rock-salt PbSe (Fm-3m), Au on Pb's site | DD-RSH-CAM | nearest-neighbor Au-Se distance (charge state -1) 2.47 Å | displacement of Au from the lattice site in charge state -1 1.36 Å